{"compound": "substrate-free Hf0.5Zr0.5O2 film 5 cation layers thick, cut parallel to the (-111) plane of the monoclinic P21/c crystal", "system": "alternating planes of hafnium and zirconium, uptake of 1 HCl per 44 Å² cell on each face", "method": "r2SCAN+rVV10", "remark": "not checked against measurements", "mean cation Bader charge in cation layer 1 (counted from the surface, mean of both faces) [e]": 2.65, "mean cation Bader charge in cation layer 2 (counted from the surface, mean of both faces) [e]": 2.67, "mean cation Bader charge in cation layer 3 (counted from the surface, mean of both faces) [e]": 2.66}
{"compound": "second intermediate in the aqueous cleavage of the Si-N bond of Si(OPO(OH)2)(OH)2-NHSiH3 (a cluster model of nitride in phosphoric acid) by water", "system": "3 further explicit waters, in pure water, associative path; at this point: adduct", "method": "B3LYP-D4/C-PCM", "Si-N distance (bond to the leaving group) [Å]": 2.002}